Calculated properties

crystal  space group  case  theory  remark  result
clean α-Al2O3(0001) surface  -  C atom (bonded to H and 2 C; one of 5 alike) of intact adsorbed benzene, adsorption density 0.73 nm⁻²  PBEsol ΔSCF on r2SCAN+rVV10 geometries  not checked against measurements  core-level C 1s binding-energy shift (relative to C bonded to H and 2 C in gaseous C6H6) 0.01 eV
O vacancy occupied by two H in amorphous In-Ga-Zn oxide with In:Ga:Zn = 3:1:1  -  averaged over sites  DD-PBE0 + transition-state theory with r2SCAN prefactors  a learned potential made the glass; not checked against measurements; a larger cell would probably lower r2SCAN's barrier at most sites  log10 of the lowest-barrier hop's rate per second (charge 0, from two H on metals to H2, at 100 °C) -1.8; log10 of the lowest-barrier hop's rate per second (charge 0, from two H on metals to H2, at 250 °C) 2.5; log10 of the lowest-barrier hop's rate per second (charge 0, from two H on metals to H2, at 400 °C) 4.9
a-In–Ga–Zn–O with cation ratio In:Ga:Zn = 2:1:1  -  Ga atom (neighbours O at 1.85, 1.92, 1.92 and 1.95 Å; H at 1.90 Å; nearest metal In at 2.99 Å; 1.9 Å from the defect) at interstitial H (charge -1; as H on metal; nearest metals Ga at 1.9 Å, In at 2.0 Å, Zn at 2.5 Å, In at 3.0 Å and In at 3.1 Å)  r2SCAN ΔSCF  not checked against measurements; a learned potential made the glass; usually not the lowest form at this charge; without the cell's charged background, about 0.2 eV higher per unit of positive charge  core-level Ga 2p binding-energy shift (relative to its element's mean in the defect-free film) 0.07 eV
polar orthorhombic (Pca21) ZrO2 with Ti on 6.25% of the cation sites  -  polar-phase (001) in-plane lattice, ε_∥ = -2%, this phase in its lowest-energy epitaxial orientation, single quasirandom Zr30Ti2O64 supercell  r2SCAN+rVV10  not checked against measurements  shortest edge of the pseudocubic cell 4.940 Å; middle edge of the pseudocubic cell 5.159 Å; longest edge of the pseudocubic cell 5.280 Å
near-interfacial H_i defect in an a-HfO2/a-In2O3 stack  -  z = 0.9 Å into a-HfO2 (z = 0 at interface 2), nearest bonded atoms 1 O at q = +1 and 2 In at q = -1, ε_F = ε_VBM of a-In2O3, μ set by molecular H2  DFT-r2SCAN  one site in one model; not converged with the cell's size; not checked against measurements  formation energy (charge +1) -2.71 eV
hexagonal CdS  P63mc  mercury on a cadmium site at an I2-type (0001) stacking fault, charge state 0  PBEsol on r2SCAN geometries  not checked against measurements  segregation energy (on the site nearest the fault plane, negative if bound) -0.009 eV
Sc in place of Ga paired with Sc in place of Ga at the 180° domain wall on (10-10) in wurtzite GaN  -  the zigzag inversion boundary IDB*, charge 0, defect at (0.333, 0.667, 0) and (-0.667, -0.333, 0) of the non-polar parent's cell, one defect per 99 Å² of wall  HSE06 on r2SCAN+rVV10 geometries  not checked against measurements  binding energy to the wall (positive if they attract) 0.107 eV; size of its energy difference between the two domains 0.000 eV
gaseous AsH2(OiPr)  -  name: isopropoxyarsine  ωB97M-V without VV10//ωB97X-D3(BJ)  -  dipole moment 1.32 D